Computed values

| crystal | system | functional | remark | result |
|---|---|---|---|---|
| boron-doped SiGe (F-43m) with a dopant concentration of 8.7×10²⁰ atoms/cm³ (3.7% of the silicon replaced) | ordered alloy, periodic array of neutral dopants, at the undoped r2SCAN lattice, no spin-orbit coupling | r²SCAN | not checked against measurements | energy difference between the valence band edge and the Fermi level (E$_{v}$ − E$_{F}$) 0.327 eV; energy difference between the conduction band edge and the Fermi level (E$_{c}$ − E$_{F}$) 1.085 eV |
| aluminum-doped SiGe (F-43m) with a dopant concentration of 8.7×10²⁰ atoms/cm³ (3.7% of the germanium replaced) | ordered alloy, periodic array of neutral dopants, at the undoped r2SCAN lattice, no spin-orbit coupling | HSE06 on r2SCAN geometries | not checked against measurements | energy difference between the valence band edge and the Fermi level (E$_{v}$ − E$_{F}$) 0.324 eV; energy difference between the conduction band edge and the Fermi level (E$_{c}$ − E$_{F}$) 1.331 eV |
| 2H-WS2 (P63/mmc) with P on 1.56% of the S sites (5.7×10²⁰ cm⁻³) | bulk layered crystal, periodic array of neutral dopants, at the undoped r2SCAN+rVV10 lattice, no spin-orbit coupling | r2SCAN on r2SCAN+rVV10 geometries | not checked against measurements | rigid-band Fermi energy measured downward from the valence band edge of the dopant-free host at matched hole density 0.357 eV; rigid-band density of states at the Fermi level of the undoped host at the same hole concentration 2.6e+21 per eV per cm³ |
| cadmium-doped GaAs (F-43m) with a dopant concentration of 6.9×10²⁰ atoms/cm³ (3.12% of the gallium replaced) | periodic array of neutral dopants, at the undoped r2SCAN lattice, no spin-orbit coupling | HSE06 on r2SCAN geometries | not checked against measurements | rigid-band Fermi energy measured downward from the valence band edge of the dopant-free host at matched hole density 0.228 eV; rigid-band density of states at the Fermi level of the undoped host at the same hole concentration 4.7e+21 per eV per cm³ |
| GaN (P63mc) with Zn on 1.39% of the Ga sites (6.1×10²⁰ cm⁻³) | periodic array of neutral dopants, at the undoped r2SCAN lattice, no spin-orbit coupling | LAK on r2SCAN geometries | not checked against measurements | penetration of the Fermi level into the valence band of the impurity-free host with as many holes in a uniform negative background 0.103 eV |
| carbon-doped InP (F-43m) with a dopant concentration of 6.1×10²⁰ atoms/cm³ (3.12% of the phosphorus replaced) | periodic array of neutral dopants, at the undoped r2SCAN+rVV10 lattice, no spin-orbit coupling | r²SCAN | not checked against measurements | energy difference between the valence band edge and the Fermi level (E$_{v}$ − E$_{F}$) 0.169 eV; energy difference between the conduction band edge and the Fermi level (E$_{c}$ − E$_{F}$) 1.141 eV |
| heavily doped Si (Fd-3m) with Ga substituting for 0.781% of the host atoms (3.9×10²⁰ cm⁻³) | periodic array of neutral dopants, at the undoped r2SCAN lattice, no spin-orbit coupling | LAK on r2SCAN geometries | not checked against measurements | energy difference between the valence band edge and the Fermi level (E$_{v}$ − E$_{F}$) 0.157 eV; energy difference between the conduction band edge and the Fermi level (E$_{c}$ − E$_{F}$) 1.230 eV |
| 3C-SiC (F-43m) containing 3.0×10²¹ cm⁻³ of substitutional Al_Si (6.25% of the Si sublattice) | periodic array of neutral dopants, at the undoped r2SCAN lattice, no spin-orbit coupling | LAK on r2SCAN geometries | not checked against measurements | rigid-band Fermi energy measured downward from the valence band edge of the dopant-free host at matched hole density 0.267 eV; rigid-band density of states at the Fermi level of the undoped host at the same hole concentration 1.6e+22 per eV per cm³ |
| boron-doped SiGe (F-43m) with a dopant concentration of 3.7×10²⁰ atoms/cm³ (1.56% of the silicon replaced) | ordered alloy, periodic array of neutral dopants, at the undoped r2SCAN lattice, no spin-orbit coupling | TASK on r2SCAN geometries | not checked against measurements | energy difference between the valence band edge and the Fermi level (E$_{v}$ − E$_{F}$) 0.213 eV; energy difference between the conduction band edge and the Fermi level (E$_{c}$ − E$_{F}$) 1.304 eV |
| cadmium-doped InP (F-43m) with a dopant concentration of 6.1×10²⁰ atoms/cm³ (3.12% of the indium replaced) | periodic array of neutral dopants, at the undoped r2SCAN+rVV10 lattice, no spin-orbit coupling | r²SCAN | not checked against measurements | penetration of the Fermi level into the valence band of the impurity-free host with as many holes in a uniform negative background 0.175 eV |
| P-4m2 phase of Si$_{3}$Ge with boron substituted for 6.25% of its germanium atoms (7.5×10²⁰ dopants per cm³) | ordered alloy, periodic array of neutral dopants, at the undoped r2SCAN lattice, no spin-orbit coupling | HSE06 on r2SCAN geometries | not checked against measurements | penetration of the Fermi level into the valence band of the impurity-free host with as many holes in a uniform negative background 0.295 eV |
| hexagonal GaN (P63mc) with Be substituting for 2.78% of the Ga atoms (1.2×10²¹ cm⁻³) | periodic array of neutral dopants, at the undoped r2SCAN lattice, no spin-orbit coupling | TASK on r2SCAN geometries | not checked against measurements | rigid-band Fermi energy measured downward from the valence band edge of the dopant-free host at matched hole density 0.164 eV; rigid-band density of states at the Fermi level of the undoped host at the same hole concentration 1.2e+22 per eV per cm³ |
| GaAs (F-43m) with C on 3.7% of the As sites (8.1×10²⁰ cm⁻³) | periodic array of neutral dopants, at the undoped r2SCAN lattice, no spin-orbit coupling | HSE06 on r2SCAN geometries | not checked against measurements | energy difference between the valence band edge and the Fermi level (E$_{v}$ − E$_{F}$) 0.250 eV; energy difference between the conduction band edge and the Fermi level (E$_{c}$ − E$_{F}$) 1.314 eV |
| Nb-substituted 2H-MoS$_{2}$ (P63/mmc, 12.5% of the Mo sublattice, 2.3×10²¹ dopants/cm³) | bulk layered crystal, periodic array of neutral dopants, at the undoped r2SCAN+rVV10 lattice, no spin-orbit coupling | r2SCAN on r2SCAN+rVV10 geometries | not checked against measurements | rigid-band Fermi energy measured downward from the valence band edge of the dopant-free host at matched hole density 0.709 eV; rigid-band density of states at the Fermi level of the undoped host at the same hole concentration 8.5e+21 per eV per cm³ |
| 2H-WSe$_{2}$:V (P63/mmc, [V] = 3.2×10²⁰ cm⁻³, 2% of W sites) | bulk layered crystal, periodic array of neutral dopants, at the undoped r2SCAN+rVV10 lattice, no spin-orbit coupling | TASK on r2SCAN+rVV10 geometries | not checked against measurements; the sampled k-points may miss some valleys | penetration of the Fermi level into the valence band of the impurity-free host with as many holes in a uniform negative background 0.210 eV |
| 2H-WS$_{2}$:P (P63/mmc, [P] = 7.7×10²⁰ cm⁻³, 2.08% of S sites) | bulk layered crystal, periodic array of neutral dopants, at the undoped r2SCAN+rVV10 lattice, no spin-orbit coupling | TASK on r2SCAN+rVV10 geometries | not checked against measurements | rigid-band Fermi energy measured downward from the valence band edge of the dopant-free host at matched hole density 0.441 eV; rigid-band density of states at the Fermi level of the undoped host at the same hole concentration 3e+21 per eV per cm³ |
| P-4m2 phase of Si$_{3}$Ge with aluminum substituted for 2.08% of its silicon atoms (7.5×10²⁰ dopants per cm³) | ordered alloy, periodic array of neutral dopants, site beside 2 Si and 2 Ge, at the undoped r2SCAN lattice, site symmetry mm2, no spin-orbit coupling | HSE06 on r2SCAN geometries | not checked against measurements; another form is close in energy, and other methods may prefer it | rigid-band Fermi energy measured downward from the valence band edge of the dopant-free host at matched hole density 0.277 eV; rigid-band density of states at the Fermi level of the undoped host at the same hole concentration 4.4e+21 per eV per cm³ |
| zinc-doped GaAs (F-43m) with a dopant concentration of 3.4×10²⁰ atoms/cm³ (1.56% of the gallium replaced) | periodic array of neutral dopants, at the undoped r2SCAN lattice, no spin-orbit coupling | LAK on r2SCAN geometries | not checked against measurements | energy difference between the valence band edge and the Fermi level (E$_{v}$ − E$_{F}$) 0.138 eV; energy difference between the conduction band edge and the Fermi level (E$_{c}$ − E$_{F}$) 1.529 eV |
| GaN in the P63mc structure containing 9.2×10²⁰ zinc impurities per cubic centimeter on 2.08% of the gallium lattice positions | periodic array of neutral dopants, at the undoped r2SCAN lattice, no spin-orbit coupling | HSE06 on r2SCAN geometries | not checked against measurements | energy difference between the valence band edge and the Fermi level (E$_{v}$ − E$_{F}$) 0.121 eV; energy difference between the conduction band edge and the Fermi level (E$_{c}$ − E$_{F}$) 3.217 eV |
| Tl-substituted Si (Fd-3m, dopant site fraction 3.12%, dopant density 1.5×10²¹ cm⁻³) | periodic array of neutral dopants, at the undoped r2SCAN lattice, no spin-orbit coupling | LAK on r2SCAN geometries | not checked against measurements | energy difference between the valence band edge and the Fermi level (E$_{v}$ − E$_{F}$) 0.328 eV; energy difference between the conduction band edge and the Fermi level (E$_{c}$ − E$_{F}$) 1.160 eV |
| germanium-doped GaAs (F-43m) with a dopant concentration of 8.1×10²⁰ atoms/cm³ (3.7% of the arsenic replaced) | periodic array of neutral dopants, at the undoped r2SCAN lattice, no spin-orbit coupling | HSE06 on r2SCAN geometries | not checked against measurements | energy difference between the valence band edge and the Fermi level (E$_{v}$ − E$_{F}$) 0.263 eV; energy difference between the conduction band edge and the Fermi level (E$_{c}$ − E$_{F}$) 1.460 eV |
| Ta-substituted 2H-WSe$_{2}$ (P63/mmc, 12.5% of the W sublattice, 2.0×10²¹ dopants/cm³) | bulk layered crystal, periodic array of neutral dopants, at the undoped r2SCAN+rVV10 lattice, no spin-orbit coupling | r2SCAN on r2SCAN+rVV10 geometries | not checked against measurements; the sampled k-points may miss some valleys | penetration of the Fermi level into the valence band of the impurity-free host with as many holes in a uniform negative background 0.461 eV |
| V-substituted 2H-WS$_{2}$ (P63/mmc, 12.5% of the W sublattice, 2.3×10²¹ dopants/cm³) | bulk layered crystal, periodic array of neutral dopants, at the undoped r2SCAN+rVV10 lattice, no spin-orbit coupling | LAK on r2SCAN+rVV10 geometries | not checked against measurements | penetration of the Fermi level into the valence band of the impurity-free host with as many holes in a uniform negative background 0.765 eV |
| 2H-WSe2 (P63/mmc) with Ta on 3.12% of the W sites (5.0×10²⁰ cm⁻³) | bulk layered crystal, periodic array of neutral dopants, at the undoped r2SCAN+rVV10 lattice, no spin-orbit coupling | r2SCAN on r2SCAN+rVV10 geometries | not checked against measurements; the sampled k-points may miss some valleys | energy difference between the valence band edge and the Fermi level (E$_{v}$ − E$_{F}$) 0.223 eV; energy difference between the conduction band edge and the Fermi level (E$_{c}$ − E$_{F}$) 1.330 eV |
| 2H-WS2 (P63/mmc) with Nb on 4.17% of the W sites (7.7×10²⁰ cm⁻³) | bulk layered crystal, periodic array of neutral dopants, at the undoped r2SCAN+rVV10 lattice, no spin-orbit coupling | HSE06 on r2SCAN+rVV10 geometries | not checked against measurements | energy difference between the valence band edge and the Fermi level (E$_{v}$ − E$_{F}$) 0.448 eV; energy difference between the conduction band edge and the Fermi level (E$_{c}$ − E$_{F}$) 1.937 eV |
| SiGe (F-43m) with Ga on 1.56% of the Ge sites (3.7×10²⁰ cm⁻³) | ordered alloy, periodic array of neutral dopants, at the undoped r2SCAN lattice, no spin-orbit coupling | r²SCAN | not checked against measurements | penetration of the Fermi level into the valence band of the impurity-free host with as many holes in a uniform negative background 0.190 eV |